[DFT-PBEsol] PdAs2 (space group C2/c): formation energy = -0.28 eV per atom
[DFT-PBE] WSTe, free-standing 2D crystal, 2L, θ = 180°, S-over-hollow registry (remark: doubtful): work function = 3.07 eV
[DFT (LDA)] SnGeSeTe (space group Pm) (remark: doubtful): mean electron effective mass = 0.21 electron masses
[DFT (LDA)] CuNiCo (space group P3m1): density of states within about 0.4 eV of the Fermi level = 1.096 states/eV per atom, spin polarisation near the Fermi level = -58.19 %, largest spin moment on one atom = 1.527 μB